At the r²SCAN level, Ti5Ir4 (P-3m1) (remark: the magnetic order is undecided) shows a net magnetization of 0.08 Bohr magnetons per atom.
At the r²SCAN level, Na₃Pd₁₂Ag (Im3̄m, No. 229) (remark: the magnetic order is undecided) shows a net magnetization of 0.10 Bohr magnetons per atom.
According to r2SCAN+rVV10, GeS₂ (Fd3̄m, No. 227) has a net magnetization of 0.00 Bohr magnetons per atom.
At the r²SCAN level, CuGaAl (F4̄3m, No. 216) shows a net magnetization of 0.00 Bohr magnetons per atom.